Simulation summary

diamond cubic Si, Pt_Si–C_i complex, charge -1, spin 1/2, about Cs symmetry, nucleus: Pt with 5 Si at 2.35 to 2.51 Å, part of the defect, 3.47 Å from the atom with the most spin / HSE06 (remark: transition-metal guests' couplings missed their lab check) / ¹⁹⁵Pt principal hyperfine coupling constant (smallest in magnitude): 0.36 MHz / ¹⁹⁵Pt principal hyperfine coupling constant (second largest in magnitude): -26.3 MHz / principal component of A(¹⁹⁵Pt) with the largest absolute value: -29.3 MHz / core-polarization part of the isotropic ¹⁹⁵Pt hyperfine coupling: 11 MHz